Simulation summary

a free-standing (0001) film of 6 cation layers cut from wurtzite (P63mc) ZnO (2×2 cell, with 4 × (F⁻ added on the positive face and H⁺ added on the negative face) per 36 Å² cell) was studied in r²SCAN+rVV10 (remark: not checked against measurements; the relaxation didn't fully converge; without spin, though a triplet is lower in r2SCAN+rVV10), where its mean bond distance from O to its 3 nearest-neighbor cations at the surface the polarization points away from equals 1.97 Å, its mean QTAIM charge of O coordinated by 3 cations at the negative-polarization surface equals -1.26 e, its mean bond distance to the cations for 3-coordinate OH on the negatively polarised face equals 2.10 Å, its mean Bader charge on OH bonded to 3 cations at the negative polar face equals -0.66 e and its mean Bader charge of H2O bound to no cations (at the polarization's negative face) equals -0.04 e.